Calculated properties

According to band alignment in G0W0 (on r2SCAN's bands), the (100) surface of Pb2OIF (Cmme) (against: water) (remark: about 0.9 eV more on a face of like energy) has a height of the G0W0 conduction band minimum above the proton reduction level at pH 7 of -0.18 eV and a lower of the G0W0 driving forces for HER and OER on the most stable facet at pH 7 of -0.18 eV.
At the band alignment in G0W0 (on r2SCAN's bands) level, the (110) surface of Rb2HfSI4 (P4/mmm) (against: water) (remark: from the mean of two faces 0.8 eV apart; about 1.2 eV more on a face of like energy; a learned potential puts a cut that couldn't be used 0.06 J/m² lower) shows a height of the G0W0 conduction band minimum above the proton reduction level at pH 7 of 0.42 eV.
At the band alignment in G0W0 (on r2SCAN's bands) level, the (001) surface of RbPb2I4Br (I4/mcm) (against: water) (remark: about 0.9 eV less on a face of like energy; the crystal distorts in a learned potential) shows a height of the G0W0 conduction band minimum above the proton reduction level at pH 7 of 1.45 eV.
According to band alignment in G0W0 (on r2SCAN's bands), the (101) surface of Cs2HfI4Cl2 (I4/mmm) (against: water) (remark: about 0.3 eV less on a face of like energy; the crystal distorts in a learned potential) has a height of the G0W0 conduction band minimum above the proton reduction level at pH 7 of 1.13 eV and a lower of the G0W0 driving forces for HER and OER on the most stable facet at pH 7 of 1.13 eV.
According to band alignment in G0W0 (on r2SCAN's bands), the (0001) surface of Ge3N4 (P31c) (remark: about 0.3 eV more on a face of like energy) has a height of the G0W0 conduction band minimum above the proton reduction level at pH 7 of 0.16 eV and a lower of the G0W0 driving forces for HER and OER on the most stable facet at pH 7 of 0.16 eV.
At the band alignment in G0W0 (on r2SCAN's bands) level, the (010) surface of KBiO2 (C2/c) (against: water) shows a height of the G0W0 conduction band minimum above the proton reduction level at pH 7 of 2.48 eV, an E(O2/H2O) − E_VBM (G0W0, pH 7) of -0.27 eV and a minimum band-edge margin for straddling the water redox potentials at neutral pH at the G₀W₀ level of -0.27 eV.
At the band alignment in G0W0 (on r2SCAN's bands) level, the (102) surface of RbPb2IBr4 (I4/mcm) (against: water) (remark: about 0.8 eV less on a face of like energy) shows a height of the G0W0 conduction band minimum above the proton reduction level at pH 7 of 0.64 eV and a lower of the G0W0 driving forces for HER and OER on the most stable facet at pH 7 of 0.64 eV.